Simulation summary

We ran PBE0-D3(BJ) on the gas-phase reaction Cu(hfac)2(C2H4) → Cu(hfac)2 + C2H4 (hfac: hexafluoroacetylacetonato) (remark: this method missed its lab check; a ligand is only loosely held) and found that its bond dissociation enthalpy at 298 K is 26.2 kJ/mol and its reaction entropy at 298 K and 1 bar is 124 J/(mol K).
When the gas-phase reaction YCl2(OMe) → YCl2 + OMe is calculated with ωB97M(2)//PBE0-D3(BJ) (remark: not checked against measurements), the bond dissociation enthalpy at 298 K is 485.9 kJ/mol.
When the gas-phase reaction Cr(CO)3 → Cr(CO)2 + CO is calculated with ωB97M-V//PBE0-D3(BJ) (remark: this method missed its lab check; a ground state's spin is unsure), the bond dissociation enthalpy at 298 K is 114.6 kJ/mol, the Gibbs energy of reaction at 298 K and 1 bar is 76 kJ/mol, the Gibbs energy of reaction at 500 K and 1 bar is 50 kJ/mol and the Gibbs energy of reaction at 700 K and 1 bar is 23 kJ/mol.
When the gas-phase reaction Cu(allyl) → Cu + allyl is calculated with PBE0-D3(BJ) (remark: not checked against measurements), the bond dissociation enthalpy at 298 K is 164.8 kJ/mol and the reaction entropy at 298 K and 1 bar is 110 J/(mol K).
We ran ωB97M-V//PBE0-D3(BJ) on the gas-phase reaction GeI2 → GeI + I (remark: spin-orbit coupling is treated only roughly) and found that its bond dissociation enthalpy at 298 K is 240.2 kJ/mol, its Gibbs energy of reaction at 298 K and 1 bar is 206 kJ/mol, its Gibbs energy of reaction at 500 K and 1 bar is 183 kJ/mol and its Gibbs energy of reaction at 700 K and 1 bar is 159 kJ/mol.
We ran PBE0-D3(BJ) on the gas-phase reaction SiMe3F → SiMe2F + Me and found that its bond dissociation enthalpy at 298 K is 384.0 kJ/mol and its reaction entropy at 298 K and 1 bar is 172 J/(mol K).
When the gas-phase reaction SiCl2(py) → SiCl2 + pyridine (py: pyridine) is calculated with ωB97M(2)//PBE0-D3(BJ) (remark: not checked against measurements), the bond dissociation enthalpy at 298 K is 102.5 kJ/mol.
When the gas-phase reaction HfMeCl3 → HfMeCl2 + Cl is calculated with PBE0-D3(BJ) (remark: not checked against measurements), the bond dissociation enthalpy at 298 K is 517.6 kJ/mol and the reaction entropy at 298 K and 1 bar is 154 J/(mol K).
When the gas-phase reaction Co(CO)2(NO)(py) → Co(CO)2(NO) + pyridine (py: pyridine) is calculated with ωB97M(2)//PBE0-D3(BJ) (remark: this method missed its lab check), the bond dissociation enthalpy at 298 K is 144.7 kJ/mol.
When the gas-phase reaction Hf(iPr)Cl3 → HfCl3 + iPr is calculated with ωB97M-V//PBE0-D3(BJ) (remark: not checked against measurements), the bond dissociation enthalpy at 298 K is 286.7 kJ/mol, the Gibbs energy of reaction at 298 K and 1 bar is 234 kJ/mol, the Gibbs energy of reaction at 500 K and 1 bar is 197 kJ/mol and the Gibbs energy of reaction at 700 K and 1 bar is 161 kJ/mol.
We ran CCSD(T)//PBE0-D3(BJ) on the gas-phase reaction BHF2 → BF2 + H (remark: not checked against measurements) and found that its bond dissociation enthalpy at 298 K is 455.2 kJ/mol.
We ran r2SCAN-D4//PBE0-D3(BJ) on the gas-phase reaction SiCl3(OH) → SiCl2(OH) + Cl and found that its bond dissociation enthalpy at 298 K is 454.3 kJ/mol.
When the gas-phase reaction Ge(hfac)2 → Ge(hfac) + hfac (hfac: hexafluoroacetylacetonato) is calculated with ωB97M(2)//PBE0-D3(BJ) (remark: not checked against measurements), the bond dissociation enthalpy at 298 K is 325.1 kJ/mol.
When the gas-phase reaction TiCl4(PMe3) → TiCl4 + PMe3 is calculated with ωB97M(2)//PBE0-D3(BJ) (remark: not checked against measurements), the bond dissociation enthalpy at 298 K is 79.9 kJ/mol.
When the gas-phase reaction SiF4 → SiF3 + F is calculated with r2SCAN-D4//PBE0-D3(BJ), the bond dissociation enthalpy at 298 K is 664.1 kJ/mol.
When the gas-phase reaction Rh(acac)(chd) → Rh(acac) + chd (acac: acetylacetonato, chd: 1,3-cyclohexadiene) is calculated with r2SCAN-D4//PBE0-D3(BJ) (remark: not checked against measurements; a ground state's spin is unsure), the bond dissociation enthalpy at 298 K is 331.9 kJ/mol.